At the r2SCAN level, orthorhombic HfIn4Sc3 [Pmma] shows an In 5p PDOS per atom integrated over occupied states of 2.4 and an In 5p-band center vs. E_F (occupied states) of -2.78 eV.
At the r2SCAN level, tetragonal As5Ni12 [I4/m] shows a ħω_p of 3.03 eV, a root mean square (RMS) electron velocity on the Fermi surface of 2.71 ×10⁵ m/s, a resistivity–mean free path product (ρλ) of 16.0 ×10⁻¹⁶ Ω m², a smallest principal plasma frequency of 2.73 eV, a ħω_p (max) of 3.56 eV and a figure of merit ρλ along the optimal transport axis of 11.1 ×10⁻¹⁶ Ω m².